DFT results

r2SCAN+D4 gives cristobalite-like BPO$_4$ an ε(0) of 5.
HSE06 hybrid DFT predicts that InBr$_3$ in C2/m has an E$_{form}$ of -1.0 eV atom⁻¹. Experiment gives it a formation enthalpy of -428.9 kJ/mol (298 K).